| Compound | System | Theory | Remark | ¹⁴N A-tensor eigenvalue of smallest magnitude [MHz] | Nitrogen-14 hyperfine interaction tensor eigenvalue with the middle absolute value [MHz] | Largest-magnitude principal value of the ¹⁴N hyperfine tensor [MHz] | Core contribution to A$_{iso}$(¹⁴N) [MHz] |
|---|---|---|---|---|---|---|---|
| AlN | Be$_\text{Al}$-C$_\text{N}$ complex, charge +1, spin 1/2, about Cs symmetry, nucleus: N with 1 C at 1.53 Å, 1 Be at 1.68 Å and 2 Al at 2.02 Å, 1.53 Å from the atom with the most spin | HSE06 | this charge is never the stable one | -3.57 | -4.18 | 16.2 | -6.03 |